DFT results

r²SCAN+rVV10 run on patronite VS4 (space group C2/c) finished: electron m* (∥ c) = 1.9 m₀, conduction-band effective mass along b = 14 m₀, effective electron mass along a* = 22 m₀
r2SCAN run on tetragonal MnPt₂ (space group I4₁/amd) finished: maximum integrated spin magnetization within an atomic sphere = 4.06 μ_B, E(best non-AM order) − E(best AM order) = -61 meV per magnetic atom
r²SCAN+rVV10 run on rhombohedral TlLaTeS (space group R3̄m) finished: mh (∥ ab) = 0.55 m₀, hole eff. mass (c direction) = 0.58 m₀
r²SCAN+rVV10 shifted to the HSE06 gap run on monoclinic RbTaOBr₂Cl₂ (space group C2) finished: RI at 589 nm (along b) = 1.97, principal refractive index at 589 nm (axis inclined 39° to c) = 2.00, n (λ = 589 nm, E at 24° to a) = 2.17
r2SCAN run on monoclinic Nb₂Cr₄Ga₃C₃ (space group C2/c) finished: Nb-4d N(EF) per eV per Nb atom = 0.89, Cr-3d N(EF) per eV per Cr atom = 1.17, Ga-4s N(EF) per eV per Ga atom = 0.019, Ga-4p N(EF) per eV per Ga atom = 0.15, C-2p N(EF) per eV per C atom = 0.076
r²SCAN+rVV10 shifted to the HSE06 gap run on UTeO5 (space group Pbcm) finished: photon energy hν at the 1 per micron onset of direct absorption = 4.14 eV, computed absorption onset relative to the band gap = 0.19 eV, photon energy hν at the 10 per micron onset of direct absorption = 4.34 eV, direct-transition absorption coefficient α(589 nm) = 0.00 per μm, ideal solar cell efficiency η (thickness L = 0.5 μm, direct absorption) = 0.0 %
r²SCAN+rVV10 run on monoclinic Rb₂MgPu₂S₆ (space group C2/m) finished: energy above the ground-state hull = 43 meV/atom, E_coh = 4.38 eV atom⁻¹, crystal density = 4.67 g cm⁻³, energy of formation including the spin-orbit interaction = -1.729 eV atom⁻¹
r2SCAN run on BaSrYSbO6 (space group F-43m) finished: formation energy per atom = -2.92 eV atom⁻¹
r2SCAN run on Sr3In2Ge (space group Cmcm) finished: average Bader charge of Sr = 1.33 e, average Bader charge of In = -1.17 e, average Bader charge of Ge = -1.65 e
r2SCAN run on Pt9Si2Sb (space group P4/mmm) finished: interband contribution to ε2 at 0.5 eV = 34, interband contribution to ε2 at 0.75 eV = 23, interband contribution to ε2 at 1 eV = 19, interband contribution to ε2 at 1.25 eV = 12, interband contribution to ε2 at 1.5 eV = 9.9, interband contribution to ε2 at 2 eV = 31
r²SCAN+U run on Cs2MnF6 (space group Fm-3m) finished: bulk modulus B = 19 GPa
r²SCAN+rVV10 run on tetragonal Sn₄As₂P (space group I4̄2m) finished: mean imaginary part of the interband dielectric function from 800 to 2500 nm = 13